Simulation summary

Calculations on the reaction MoH2(Cp)* → MoH(Cp)* + H* on Mo(321) with optB88-vdW//rev-vdW-DF2 (remark: the same calculation in rev-vdW-DF2 missed its lab check; the barrier may be far too high, as the path may not begin at the reactant's lowest pose) yield an activation energy from the adsorbed reactant of 0.24 eV.
With RPBE//rev-vdW-DF2, we obtain for the splitting of surface-bound MoNBr₃ into surface-bound MoBr₃ and one nitrogen adatom on the (001) face of beta-Mo₂N terminated by molybdenum and nitrogen (remark: the barrier may be far too high, as the path may not begin at the reactant's lowest pose; a reactant or product has no intact minimum) an activation energy from the adsorbed reactant of 1.81 eV.
With r2SCAN+rVV10//rev-vdW-DF2, we obtain for the reaction cyclo[CH(SiCl)CHCHCHCH]* → cyclo[CH(Si)CHCHCHCH]* + Cl* on Ni/Si-terminated NiSi(010) (axes b < a < c) (remark: the same calculation in rev-vdW-DF2 missed its lab check; the top lies below the separated reactants or products) an activation energy from the adsorbed reactant of 0.47 eV.
Calculations on the reaction RuO(dmbd)* → Ru(dmbd)* + O* on Ru(0001) (dmbd: 2,3-dimethylbutadiene) with rev-vdW-DF2 (remark: this method missed its lab check) yield an activation energy from the adsorbed reactant of 0.10 eV.